Pca2_1 HfO₂ (111) slab in vacuum (5 cation layers), [001] polar axis, 1×2 in-plane cell, 1 OH⁻ per 90 Å² cell bound to the positive side, each balanced by one H⁺ bound to the negative side by r²SCAN+rVV10 (remark: not checked against measurements) -> bulk energy of the parent phase with respect to monoclinic P21/c bulk 44.8 meV per cation
freestanding (100)-oriented tetragonal ZrO₂ (P42/nmc) thin film with a thickness of 8 cation layers, hkl in the 3.6 × 3.6 × 5.2 Å cell setting, 1 NH₃/37 Å² adsorbed on each face by LDA on r²SCAN+rVV10 geometries (remark: not checked against measurements) -> bulk energy of the parent phase with respect to monoclinic P21/c bulk 54.7 meV per cation
freestanding (110)-oriented tetragonal Hf₀.₅Zr₀.₅O₂ (P42/nmc) thin film with a thickness of 6 cation layers, indexed on a 3.6 × 3.6 × 5.2 Å cell, Hf and Zr in alternate planes, 1×2 cell, bare, held to its symmetry by r²SCAN on r²SCAN+rVV10 geometries (remark: not checked against measurements) -> bulk energy of the parent phase with respect to monoclinic P21/c bulk 114.1 meV per cation